DFT results

TlPuSiS$_{4}$ (space group No. 2) / r²SCAN+rVV10 / mean electron effective mass 11.00 m_e
Hf$_{4}$Ru$_{5}$In (space group No. 123) / DFT (r2SCAN) / resistivity times mean free path along worst axis 34.1 ×10⁻¹⁶ Ω m²
Ca3EuN2I2 (space group Pm) / DFT (r2SCAN) / magnetisation 0.44 T
CsAuBr6 (space group #2) / r²SCAN + SOC / valence spin splitting 0.00 meV / valence spin splitting coefficient α 0.00 eV Å / conduction spin splitting 0.00 meV / conduction spin splitting coefficient α 0.00 eV Å
Ca$_{3}$AuSi$_{2}$ (space group No. 14) / DFT (r2SCAN) / electrons per atom (filled shells, Au 5d) 9.7 / band centre from the Fermi level (filled shells, Au 5d) -5.27 eV / electrons per atom (filled shells, Si 3p) 3.8 / band centre from the Fermi level (filled shells, Si 3p) -2.46 eV
BaCu2SbAs (space group P4/nmm) / DFT (r2SCAN) / nearest neighbours (Cu–As) 2.53 Å / nearest neighbours (Cu–Sb) 2.67 Å / nearest neighbours (Ba–As) 3.40 Å
Sr$_{5}$Bi$_{2}$Te$_{2}$S$_{6}$ (space group No. 164) / r²SCAN+rVV10 / electron mass (in the ab plane) 0.18 m_e
CaAu$_{2}$Zn$_{3}$ (space group No. 12) / DFT (r2SCAN) / colour CIELAB (L*) 88 / colour CIELAB (a*) 3 / colour CIELAB (b*) 3 / colour CIELAB (C*) 4
Ba$_{6}$SnNb$_{4}$O$_{18}$ (space group No. 166) / GW (G0W0 from r²SCAN) / calculated least direct gap 5.19 eV / quasiparticle weight at valence top 0.76 / quasiparticle weight at conduction bottom 0.79 / calculated band gap with spin-orbit coupling 5.17 eV / calculated least direct gap with spin-orbit coupling 5.17 eV
Sr$_{5}$Zn$_{4}$Al (space group No. 123) / DFT (r2SCAN) / resistivity times mean free path along worst axis 21.0 ×10⁻¹⁶ Ω m²
MgPtSn$_{2}$ (space group No. 63) / DFT (r2SCAN) / states at the Fermi level per eV per atom of its element (Pt 5d) 0.23 / states at the Fermi level per eV per atom of its element (Sn 5s) 0.14 / states at the Fermi level per eV per atom of its element (Sn 5p) 0.22
KLi2AcI6 (space group R3) / r²SCAN+rVV10 / band centre from the valence band top (filled shells, I 5p) -1.07 eV
PrYCl$_{3}$ (space group No. 12) / r²SCAN+rVV10 / electron density of states mass 4.8 m_e / effective density of conduction states at 300 K 2.6e+20 per cm³ / distance to the next conduction band 0.04 eV / hole mass 2.2 m_e / hole density of states mass 5.2 m_e / effective density of valence states at 300 K 3e+20 per cm³
CsCr$_{2}$TiO$_{8}$ (space group No. 12) / r²SCAN+U / net magnetic moment 0.08 μB/atom
La$_{3}$Au$_{2}$In (space group No. 123) / DFT (r2SCAN) / states at the Fermi level 0.78 per eV per atom
Sr$_{4}$GaSn$_{3}$ (space group No. 25) / DFT (r2SCAN) / interband ε2 (0.5 eV) 6.0 / interband ε2 (0.75 eV) 6.6 / interband ε2 (1 eV) 11 / interband ε2 (1.25 eV) 8.6 / interband ε2 (1.5 eV) 10 / interband ε2 (2 eV) 14